Simulation summary

| Formula | Case | Method | Remark | Reaction energy from separated reactants to separated products [eV] |
|---|---|---|---|---|
| Ge dangling bond back-bonded to three Ge atoms near the GeO$_{2}$/Ge(001) interface (model 2) | 2.3 Å into the Ge from interface 1, total charge 0, reaction: Ge• + H2 → Ge-H + H | DFT-HSE06 | one path at one site in one model; not checked against measurements | 1.40 |
| Si dangling bond (backed by two Si and one O) near the interface of SiO2 on Si(001) under 1.5% biaxial tension | 0.7 Å into the Si from interface 2, total charge 0, reaction: Si• + H2 → Si-H + H | DFT-HSE06 | one path at one site in one model; this method missed its lab check | 1.17 |
| silicon dangling bond with two Si neighbors and one O neighbor, near the interface between Si(001) and HfSiO$_{4}$ | 0.7 Å into the Si from interface 1, the upper (001) face of Si against HfSiO4, total charge 0, reaction: Si• + HF → Si-F + H | DFT-r2SCAN | one path at one site in one model; not checked against measurements | -0.17 |
| Si dangling bond with back-bonds to two Si and one O near the interface between SiO$_{2}$ and Si$_{0.75}$Ge$_{0.25}$(001) pseudomorphic to Si | 0.7 Å into the Si0.75Ge0.25 from interface 2, total charge 0, reaction: Si• + H2 → Si-H + H | r²SCAN+rVV10 | one path at one site in one model; the same calculation in HSE06 missed its lab check | 1.27 |